{"compound": "Co3Pt5", "space_group": "P4/mmm", "method": "DFT (PBEsol)", "C11 [GPa]": 480.4, "C12 [GPa]": 123.0, "C13 [GPa]": 197.6, "C33 [GPa]": 359.1, "C44 [GPa]": 133.0, "Poisson's ratio (Voigt–Reuss–Hill average)": 0.303}
{"compound": "Cs₂F₆LiRh", "space_group": "Fm-3m, No. 225", "method": "SG4", "C11 [GPa]": 38.93, "C12 [GPa]": 39.44, "C44 [GPa]": 29.58}
{"compound": "Al₄W₅", "space_group": "P-3m1, No. 164", "method": "PET-OMAD-S (machine-learned potential)", "remark": "doubtful: the cell is unstable against strain in DFT", "C11 [GPa]": 302.8, "C12 [GPa]": 189.9, "C13 [GPa]": 97.00, "C33 [GPa]": 402.0, "C44 [GPa]": -163.6}
{"compound": "Fe₃Ti", "space_group": "Pm-3m, No. 221", "method": "DFT (PBEsol)", "remark": "doubtful: the cell is unstable against strain in DFT", "C11 [GPa]": 125.7, "C12 [GPa]": 208.1, "C44 [GPa]": 34.35}
{"compound": "FrRb₂TaTe₄", "space_group": "I-42m, No. 121", "method": "PET-MAD-S 1.6 (machine-learned potential)", "C11 [GPa]": 25.28, "C12 [GPa]": 4.83, "C13 [GPa]": 3.82, "C33 [GPa]": 23.69, "C44 [GPa]": -1.25}
{"compound": "Cu₂LaSn₁₂Sr", "space_group": "I4/mmm, No. 139", "method": "PET-OMAD-S (machine-learned potential)", "C11 [GPa]": 78.78, "C12 [GPa]": 34.21, "C13 [GPa]": 37.20, "C33 [GPa]": 87.09, "C44 [GPa]": -3.73}
{"compound": "CaGeIn₂", "space_group": "Fm-3m, No. 225", "system": "fixed Li₂CaGe cell", "method": "PET-OMAD-S (machine-learned potential)", "C11 [GPa]": 114.0, "C12 [GPa]": 183.2, "C44 [GPa]": 56.37}
{"compound": "Co₆NiSi₂Sn₂", "space_group": "P3m1, No. 156", "method": "SevenNet-l3i5 (machine-learned potential)", "C11 [GPa]": 214.1, "C12 [GPa]": 202.6, "C13 [GPa]": 125.9, "C33 [GPa]": 259.5, "C44 [GPa]": 33.18}
{"compound": "zinc blende PbTe", "method": "MACE-MPA-0 (machine-learned potential)", "remark": "doubtful: the cell is unstable against strain in DFT", "C11 [GPa]": 23.32, "C12 [GPa]": 22.71, "C44 [GPa]": -3.06}
{"compound": "bct Sn", "space_group": "I4/mmm, No. 139", "method": "MACE-MPA-0 (machine-learned potential)", "C11 [GPa]": 43.60, "C12 [GPa]": 52.07, "C13 [GPa]": 48.45, "C33 [GPa]": 61.11, "C44 [GPa]": 11.31}
{"compound": "Al₂InN₄Sc", "space_group": "P3m1, No. 156", "method": "MACE-MPA-0 (machine-learned potential)", "C11 [GPa]": 248.3, "C12 [GPa]": 110.2, "C13 [GPa]": 101.9, "C33 [GPa]": 272.4, "C44 [GPa]": -11.69}
{"compound": "PdNi2Co2In", "space_group": "P3m1", "method": "SevenNet-l3i5 (machine-learned potential)", "C11 [GPa]": 235.5, "C12 [GPa]": 129.1, "C13 [GPa]": 82.46, "C33 [GPa]": 234.4, "C44 [GPa]": 21.79}